Simulation summary

Task: estimate the r2SCAN+rVV10 result for monoclinic Ca₃PdCu in No. 11.
Answer: mean atomic volume 25.5 Å³ per atom

Q: What does r2SCAN+rVV10 give for tetragonal Sc₃Cu₂Ag(1 0 3) in No. 123?
A: The electron work function is 3.70 eV.

Task: estimate the evGW0 from r2SCAN result for orthorhombic AlNbBr₈ in No. 63.
Answer: minimum direct band gap (evGW0) 3.89 eV

Q: What does r2SCAN give for tetragonal LaPd₄As₂ in No. 136?
A: The ρ is 9.50 g cm⁻³, the energy relative to competing phases is -9 meV per atom, the cohesion energy is 4.55 eV/atom and the DOS(EF) is 0.60 per eV per atom.

Task: estimate the r2SCAN result for monoclinic LaRh₃Sb₂ in No. 12.
Answer: magnetic moment 0.00 μB/atom

Q: What does r2SCAN+rVV10 give for monoclinic Rb₂Sn₂Te₃ in No. 14?
A: The bulk elastic modulus is 15 GPa.

Task: estimate the r2SCAN result for MgTiN2 in R32.
Answer: modulus of elasticity in shear 154 GPa and modulus of elasticity in tension 368 GPa

Task: estimate the DD-r2SCANH with spin-orbit coupling result for stibnite antimony(III) sulfide.
Answer: computed band gap 1.81 eV
Experimentally, it has a band gap of 1.7 eV (orthorhombic, 300 K).